DFT results

Substitutional Sc on the Si site in α-quartz SiO2 (charge 0, spin 1/2, about C1 symmetry, nucleus: O with 1 Si at 1.59 Å and 1 Sc at 1.91 Å, 2.94 Å from the atom with the most spin) was studied in HSE (remark: HSE06, which gave the structure, may spread the hole too far), where its principal component of A(¹⁷O) with the smallest absolute value equals 1.67 MHz, its ¹⁷O HFC principal value Aii (second largest in magnitude) equals 2.13 MHz, its ¹⁷O principal hyperfine coupling constant (largest in magnitude) equals -35.1 MHz and its core contribution to the ¹⁷O Fermi contact term equals 10.4 MHz. A N interstitial defect complexed with a N interstitial defect in monoclinic HfO2 in P2_1/c, #14 (charge -1, spin 1/2, about Ci symmetry, nucleus: O with 4 Hf at 2.13 to 2.24 Å, 3.97 Å from the atom with the most spin, mean of 2 alike) was studied in HSE, where its principal component of A(¹⁷O) with the smallest absolute value equals -1.75 MHz, its ¹⁷O HFC principal value Aii (second largest in magnitude) equals -1.87 MHz, its ¹⁷O principal hyperfine coupling constant (largest in magnitude) equals -5.18 MHz and its core contribution to the ¹⁷O Fermi contact term equals 0.80 MHz. Within HSE, P on Al's site in alpha-Al2O3 in R-3c (charge -3, spin 1/2, about C1 symmetry, nucleus: O with 4 Al at 1.83 to 2.00 Å, 2.82 Å from the atom with the most spin) (remark: this charge is never the stable one) is found to have a principal component of A(¹⁷O) with the smallest absolute value of -49.2 MHz, a ¹⁷O HFC principal value Aii (second largest in magnitude) of -49.3 MHz, a ¹⁷O principal hyperfine coupling constant (largest in magnitude) of -68.3 MHz and a core contribution to the ¹⁷O Fermi contact term of 4.08 MHz.